amorphous HfO2 with 6.7 OH per nm², surface Hf atom (bonded to 6 O, and to O of the adsorbate; 3.0 Å below the adsorbate-free surface's top heavy atom) beside the adsorbed product of the step O-H* + Ti(OiPr)4 → O-Ti(OiPr)3* + iPrOH, coverage 0.84 per nm² / PBEsol ΔSCF on r²SCAN+rVV10 geometries (remark: its lab check passed, but had no case like this; one small patch, and a learned potential made the glass; the product may have lower forms; less sure for a transition metal in a compound) / Hf 4f7/2 BE shift from the substrate signal: 0.40 eV